Calculations on atomic P overlayer on the Al-Co co-terminated (110) face of CoAl (surface cell area 0.91 nm²) with r²SCAN+rVV10//rev-vdW-DF2 (remark: not checked against measurements; lies above a mixture of thinner and denser layers in rev-vdW-DF2; the slab's lower magnetic state isn't used) yield an adlayer formation energy per adsorbate at 14.3/nm², with gaseous PH3 and H2 as reference states of -0.92 eV.

With rev-vdW-DF2, we obtain for O adlayer on the Rh(111) surface (surface cell area 1.01 nm²) an average formation energy per adsorbed species at 13.9 per square nanometre, relative to O2 in the gas phase of -1.53 eV and an average formation energy per adsorbed species at 15.9 per square nanometre, relative to O2 in the gas phase of -1.40 eV.

With r²SCAN+rVV10//rev-vdW-DF2, we obtain for an adlayer of Cp on Co/Si-terminated CoSi2(110) (1.21 nm² cell) (remark: not checked against measurements; a forced packing, past saturation) an adlayer formation energy per adsorbate at 4.9/nm², with gaseous CH4 and H2 as reference states of 6.98 eV.

Calculations on Co(0001) slab with an OH adsorbate layer (surface cell area 0.85 nm²) with rev-vdW-DF2 (remark: not checked against measurements; at best metastable in rev-vdW-DF2) yield an adlayer formation energy per adsorbate at 11.8/nm², with gaseous H2O and H2 as reference states of -0.28 eV and an adlayer formation energy per adsorbate at 14.1/nm², with gaseous H2O and H2 as reference states of -0.16 eV.

With r²SCAN+rVV10//rev-vdW-DF2, we obtain for TaSi2(10-12)-Si surface carrying an atomic N adlayer (surface cell area 1.53 nm²) (remark: not checked against measurements; the surface itself rearranges) an average formation energy per adsorbed species at 3.9 per square nanometre, relative to N2 in the gas phase of -1.21 eV, an average formation energy per adsorbed species at 5.9 per square nanometre, relative to N2 in the gas phase of -1.08 eV, an average formation energy per adsorbed species at 7.9 per square nanometre, relative to N2 in the gas phase of -1.08 eV, an average formation energy per adsorbed species at 9.8 per square nanometre, relative to N2 in the gas phase of -1.04 eV and an average formation energy per adsorbed species at 15.7 per square nanometre, relative to N2 in the gas phase of -0.93 eV.

With rev-vdW-DF2, we obtain for an adlayer of atomic Rh on Si-terminated MnP-type RhSi(011) (axes b < a < c) (1.58 nm² cell) (remark: not checked against measurements; lies above a mixture of thinner and denser layers in rev-vdW-DF2) an average formation energy per adsorbate at a coverage of 2.5 nm⁻², relative to bulk Rh of 0.52 eV and an average formation energy per adsorbate at a coverage of 5.1 nm⁻², relative to bulk Rh of 0.48 eV.

Calculations on atomic F overlayer on the Hf-N co-terminated (100) face of HfN (surface cell area 1.03 nm²) with rev-vdW-DF2 (remark: not checked against measurements; the surface itself rearranges; the program warned about an electronic state; may be far too high, as forms that rebuild the surface were set aside) yield an average formation energy per adsorbed species at 19.5 per square nanometre, relative to F2 in the gas phase of -4.14 eV.

Calculations on an adlayer of CN on Al/Sc-terminated Al3Sc(111) (1.16 nm² cell) with r²SCAN+rVV10//rev-vdW-DF2 (remark: not checked against measurements; the surface itself rearranges; may be far too high, as forms that rebuild the surface were set aside) yield an adsorbate formation energy, averaged over all adsorbates at 6.9/nm², with respect to CH4(g), NH3(g) and H2(g) of 2.40 eV, an adsorbate formation energy, averaged over all adsorbates at 7.7/nm², with respect to CH4(g), NH3(g) and H2(g) of 2.47 eV and an adsorbate formation energy, averaged over all adsorbates at 8.6/nm², with respect to CH4(g), NH3(g) and H2(g) of 2.54 eV.